When La2Ni4RhGe3 [P-4m2] is calculated with r²SCAN, the B0 is 127 GPa.
When Ti3Mo2Al [P4/mmm] is calculated with r²SCAN, the Ti–Mo nearest-neighbor distance is 2.66 Å and the Ti–Al nearest-neighbor distance is 2.82 Å.